1T-tantalum diselenide; r²SCAN+D4; magnetic moment per atom: 0.00 μ_B/atom
NaSr$_{3}$NbO$_{6}$ (sodium strontium niobium oxide) (No. 167), (11$\bar{2}$0)-oriented surface; r²SCAN; surface energy per unit area: 0.98 J m⁻²